(2×1)-reconstructed Ge(100) with one H on every dimer atom after H→Br exchange of 4.7 per nm², removal of one surface atom as GeBr(g), periodic surface cell, 1.28 nm² in area by RPBE//r²SCAN+rVV10 (remark: not checked against measurements; an upper bound) -> E_removal (easiest site found, any ligands from the surface) 3.25 eV
H/Si0.5Ge0.5(100)-p(2×2) (buckled dimers) at 13.1 H nm⁻², from the clean surface, removal of one surface atom as GeH4(g), periodic surface cell, 1.23 nm² in area by HSE06//r²SCAN+rVV10 (remark: not checked against measurements; a rebuilt layer, which a real surface needn't reach; an upper bound; one random arrangement of the alloy) -> E_removal (easiest site found, any ligands from the surface) 0.46 eV
Br-covered Si(111) at 10.4 Br atoms/nm², starting from the clean (2×2) reconstruction with adatoms and rest atoms, removal of one surface atom as SiBr4(g), periodic surface cell, 1.53 nm² in area by RPBE//r²SCAN+rVV10 (remark: not checked against measurements; a rebuilt layer, which a real surface needn't reach; an upper bound) -> E_removal (easiest site found, any ligands from the surface) -1.72 eV
initially bare (10-10)-oriented GaN after a surface uptake of 6.1 × 10¹⁴ HBr/cm², removal of one surface atom as GaBr3(g), periodic surface cell, 0.99 nm² in area by rev-vdW-DF2//r²SCAN+rVV10 (remark: not checked against measurements; an upper bound) -> E_removal (easiest site found, any ligands from the surface) 4.37 eV